At the optPBE-vdW level, Ba2LuPO6 in Fm-3m, cubic (biaxial ε_∥ = +0.8%, (001) plane) shows an atomic volume of 13.1 Å3/atom. At the LDA level, MgSc2GeN4 in I-42m, tetragonal shows an atomic volume of 12.8 Å3/atom.